DFT results

MnCo2Pb (No. 225); MACE-MPA-0 (machine-learned potential); bulk modulus 155 GPa
Cu4In3Sn3Sb2 (R3m); MACE-MPA-0 (machine-learned potential); bulk modulus 58 GPa
CrCoPd6 (No. 123); PET-OMat-S (machine-learned potential) (remark: not the ground state); bulk modulus 112 GPa
TaCo3 (No. 139); MACE-MPA-0 (machine-learned potential); bulk modulus 220 GPa